[DFT (r2SCAN)] MnCoPd₂Ge₈ (space group I4mm, tetragonal) (remark: not the ground state): crystallographic density Dx = 7.674 g/cm³, mean NN distance = 2.518 Å, cell parameter a = 5.005 Å, lattice parameter c = 15.68 Å, mean distance d_avg of the 12 nearest atoms from the Ge site = 2.960 Å
[DFT (r2SCAN)] Fe4PtPd3 (space group P4/mmm): crystallographic density Dx = 11.14 g/cm³, mean NN distance = 2.674 Å, cell parameter a = 2.716 Å, lattice parameter c = 14.91 Å, mean distance d_avg of the 12 nearest atoms from the Pt site = 2.690 Å
[rVV10] Cu2RhF6 (space group R-3): crystallographic density Dx = 4.653 g/cm³, mean NN distance = 1.995 Å, cell parameter a = 5.406 Å, lattice parameter c = 14.55 Å, mean distance d_avg of the 2 nearest atoms from the F site = 2.004 Å
[DFT (PBEsol)] Ti2Mn2Ni2GaAl (space group P-4m2): crystallographic density Dx = 7.126 g/cm³, mean NN distance = 2.510 Å, cell parameter a = 4.104 Å, lattice parameter c = 5.806 Å, mean distance d_avg of the 8 nearest atoms from the Ni site = 2.514 Å
[r2SCAN+rVV10] Ta₂MoS₄Se₂ (space group P6̄m2, hexagonal): crystallographic density Dx = 6.691 g/cm³, mean NN distance = 2.490 Å, cell parameter a = 3.321 Å, lattice parameter c = 19.33 Å, mean distance d_avg of the 6 nearest atoms from the Ta site = 2.469 Å
[r2SCAN+D3(BJ)] C₃Te₈ (space group P1̄, triclinic): crystallographic density Dx = 5.411 g/cm³, mean NN distance = 2.137 Å, cell parameter a = 4.715 Å, b-axis lattice constant = 10.66 Å, lattice parameter c = 13.36 Å, first-shell ⟨d⟩ at the Te site = 2.418 Å
[r2SCAN+rVV10] VHf₃S₄Te₄ (space group P3m1, trigonal): crystallographic density Dx = 6.586 g/cm³, mean NN distance = 2.642 Å, cell parameter a = 3.723 Å, lattice parameter c = 25.74 Å, mean distance d_avg of the 6 nearest atoms from the Hf site = 2.654 Å
[hybrid DFT (HSE06)] YCuTe₂ (space group C2/m, monoclinic): crystallographic density Dx = 6.016 g/cm³, mean NN distance = 2.736 Å, cell parameter a = 15.71 Å, b-axis lattice constant = 4.333 Å, lattice parameter c = 7.477 Å, β (conventional cell) = 117.8 °
[r2SCAN+D3(BJ)] CClN (space group Imm2, orthorhombic): crystallographic density Dx = 1.581 g/cm³, mean NN distance = 1.310 Å, lattice parameter c = 5.628 Å, first-shell ⟨d⟩ at the Cl site = 1.613 Å
[r2SCAN+D3(BJ)] C₈H₅ClP₄ (space group P1̄, triclinic): crystallographic density Dx = 1.750 g/cm³, mean NN distance = 1.340 Å, cell parameter a = 4.147 Å, b-axis lattice constant = 11.20 Å, lattice parameter c = 12.04 Å, mean distance d_avg of the 2 nearest atoms from the P site = 1.732 Å
[hybrid DFT (HSE06)] Li₂Al₂SeS₃ (space group P1, triclinic), P1 order with 58% unlike pairs: crystallographic density Dx = 2.478 g/cm³, mean NN distance = 2.259 Å, cell parameter a = 6.673 Å, b-axis lattice constant = 6.722 Å, lattice parameter c = 7.707 Å
[DFT (r2SCAN)] Cu₃IrCd₈ (space group Pm3̄m, cubic): crystallographic density Dx = 8.714 g/cm³, mean NN distance = 2.704 Å, cell parameter a = 6.252 Å, mean distance d_avg of the 4 nearest atoms from the Cd site = 2.707 Å
[HSE06+D3] ordered GaSe₀.₅S₀.₅ (space group R3m, rhombohedral), R3m order with 33% unlike pairs: crystallographic density Dx = 4.401 g/cm³, mean NN distance = 2.397 Å
[DFT (PBEsol)] Zr₄FeAl₂O (space group P3̄m1, trigonal): crystallographic density Dx = 5.982 g/cm³, mean NN distance = 2.536 Å, cell parameter a = 3.188 Å, lattice parameter c = 15.48 Å, mean distance d_avg of the 3 nearest atoms from the Zr site = 2.407 Å
[DFT (r2SCAN)] MoPtSi (space group Cmmm, orthorhombic): crystallographic density Dx = 12.07 g/cm³, mean NN distance = 2.574 Å, cell parameter a = 4.004 Å, b-axis lattice constant = 11.55 Å, lattice parameter c = 3.795 Å, mean distance d_avg of the 12 nearest atoms from the Si site = 2.750 Å
[DFT (r2SCAN)] Cu3Au-type PtCu₃, +3% uniaxial strain along [110]: crystallographic density Dx = 12.70 g/cm³, mean NN distance = 2.597 Å, shortest center-to-vertex distance in the Cu coordination polyhedron = 2.597 Å, distance from copper to the furthest atom in its first coordination sphere = 2.684 Å, average lateral strain = -1.055 %
[DFT (r2SCAN)] Hg3Se2Te (space group P31m): crystallographic density Dx = 7.763 g/cm³, mean NN distance = 2.709 Å, cell parameter a = 7.737 Å, lattice parameter c = 7.322 Å, mean distance d_avg of the 4 nearest atoms from the Hg site = 2.740 Å
[DFT (r2SCAN)] NbSi₄C₅ (space group R3m, rhombohedral): crystallographic density Dx = 3.956 g/cm³, mean NN distance = 1.911 Å, cell parameter a = 3.131 Å, lattice parameter c = 39.35 Å, mean distance d_avg of the 4 nearest atoms from the Nb site = 2.072 Å
[DFT (r2SCAN)] Ga7NP6 (space group I-4m2): crystallographic density Dx = 4.347 g/cm³, mean NN distance = 2.289 Å, cell parameter a = 3.772 Å, lattice parameter c = 36.94 Å, mean distance d_avg of the 4 nearest atoms from the Ga site = 2.305 Å
[r2SCAN+rVV10] WTiS₂Se₂ (space group P3m1, trigonal): crystallographic density Dx = 6.282 g/cm³, mean NN distance = 2.483 Å, cell parameter a = 3.369 Å, lattice parameter c = 12.20 Å, mean distance d_avg of the 6 nearest atoms from the Ti site = 2.415 Å
[DFT (PBEsol)] Ag: crystallographic density Dx = 10.77 g/cm³, mean NN distance = 2.866 Å, cell parameter a = 4.053 Å, mean distance d_avg of the 12 nearest atoms from the Ag site = 2.866 Å [expt.: density = 10.5 g/cm³ (pure), a = 4.08 Å]
[DFT (PBEsol)] C15 ZrMn₂ (space group Fd3̄m, cubic): crystallographic density Dx = 8.041 g/cm³, mean NN distance = 2.590 Å, cell parameter a = 6.926 Å, mean distance d_avg of the 16 nearest atoms from the Zr site = 2.903 Å
[DFT (r2SCAN)] Cd₂HgZn₂Te₅ (space group R3m, rhombohedral), R3m order with 30% unlike pairs: crystallographic density Dx = 6.084 g/cm³, mean NN distance = 2.730 Å, cell parameter a = 4.511 Å, lattice parameter c = 111.0 Å
[DFT (PBEsol)] U₂Fe₂Ga (space group P4/mbm, tetragonal): crystallographic density Dx = 13.75 g/cm³, mean NN distance = 2.513 Å, cell parameter a = 6.909 Å, lattice parameter c = 3.326 Å, mean distance d_avg of the 9 nearest atoms from the Fe site = 2.662 Å